Calculated properties

Within PBEsol, bismuth replacing silicon (BiSi) in Hf₂CSi (Pmn2₁) (sublattice concentration 1/8) is found to have an energy of substitution of 1.02 eV.
Within r²SCAN, Sb substituting for Ge in Cd2SnGeO6 (R3) (1 in 4) (remark: doubtful: it includes the strain energy of another functional's geometry) is found to have an energy of substitution of 1.21 eV.
Mn substituting for Ti in Sr2TiNbO6 (P4/mmm) (1 in 4) was studied in r²SCAN (remark: doubtful: the cell's symmetry or starting geometry may have kept it from a lower structure), where its energy of substitution equals 3.17 eV.
Nitrogen replacing carbon (NC) (site 1 of 2) in HfTa₂C₃ (C2/m) (sublattice concentration 1/15) was studied in r²SCAN, where its energy of substitution equals -1.09 eV.
As substituting for Se in Sn2S3Se (P3m1) (1 in 4) was studied in PBE+D3(BJ), where its energy of substitution equals 1.55 eV.
Cl substituting for O (site 1 of 2) in ScCu3In2O6 (C2/m) (1 in 18) was studied in PBEsol, where its energy of substitution equals 2.90 eV.
Within PBE, gallium replacing platinum (GaPt) in SnPtS₄ (P3m1) (sublattice concentration 1/4) (remark: doubtful: it includes the strain energy of another functional's geometry) is found to have an energy of substitution of 0.40 eV.
Phosphorus replacing silicon (PSi) in wurtzite silicon carbide (sublattice concentration 1/18) was studied in SevenNet-l3i5 (machine-learned potential), where its energy of substitution equals 0.92 eV.
Zn substituting for Sc (site 5 of 5) in InSc5N5Sb (P3m1) (1 in 15) was studied in PBE (remark: doubtful: it includes the strain energy of another functional's geometry), where its energy of substitution equals 4.02 eV.
Within PBE, B substituting for Si in GeSiO4 (Cmmm) (1 in 8) is found to have an energy of substitution of 4.99 eV.
Within PBE, W substituting for Nb in TaNbCN (Pmm2) (1 in 8) is found to have an energy of substitution of 0.66 eV.
Mo substituting for Nb in NbRh (P4/mmm) (1 in 16) was studied in PET-OMAD-S (machine-learned potential), where its energy of substitution equals 0.35 eV.
Mercury replacing lead (HgPb) in rocksalt lead telluride (sublattice concentration 1/16) was studied in PBEsol (remark: doubtful: it includes the strain energy of another functional's geometry), where its energy of substitution equals 1.03 eV.
Within PBEsol, carbon replacing arsenic (CAs) (site 2 of 4) in Ga₃Al₂As₄Sb (Cm) (sublattice concentration 1/12) is found to have an energy of substitution of 2.28 eV.
Zn substituting for Al (12-fold site) in La3Al11 (C2/m) (1 in 22) was studied in r²SCAN, where its energy of substitution equals 0.10 eV.
Lithium replacing silver (LiAg) in L12 AgAu₃ (sublattice concentration 1/8) was studied in r²SCAN, where its energy of substitution equals -1.20 eV.
Tin replacing antimony (SnSb) in sodium orthoantimonate (P4̄3n) (sublattice concentration 1/4) was studied in PBEsol, where its energy of substitution equals 2.20 eV.
Within PBEsol, palladium replacing copper (PdCu) (site 1 of 2) in permingeatite (Cu₃SbSe₄) (sublattice concentration 1/12) is found to have an energy of substitution of 0.32 eV.
Nitrogen replacing sulfur (NS) (next to 2 Sc and 2 Zr) in Sc₂ZrAs₂S₂ (Pmmm) (sublattice concentration 1/8) was studied in MACE-MPA-0 (machine-learned potential), where its energy of substitution equals 1.60 eV.
Chlorine replacing sulfur (ClS) in TaMoS₂Se₂ (P6̄m2) (sublattice concentration 1/8) was studied in vdW-DF-cx (remark: doubtful: it includes the strain energy of another functional's geometry), where its energy of substitution equals -0.59 eV.
Within PET-OMat-S (machine-learned potential), Te substituting for S in V5S4 (I4/m) (1 in 12) is found to have an energy of substitution of 1.99 eV.
F substituting for O (site 3 of 3) in Mg3Zn2O5 (R-3m) (1 in 20) was studied in SevenNet-l3i5 (machine-learned potential), where its energy of substitution equals 0.61 eV.
Tin replacing niobium (SnNb) in ScNbIr₆B (F4̄3m) (sublattice concentration 1/4) was studied in LDA (remark: doubtful: it includes the strain energy of another functional's geometry), where its energy of substitution equals 1.47 eV.
Tin replacing aluminum (SnAl) (next to 8 Al, 1 Ti and 3 W) in TiWAl₆ (C2/m) (sublattice concentration 1/18) was studied in PET-OMat-S (machine-learned potential), where its energy of substitution equals 1.37 eV.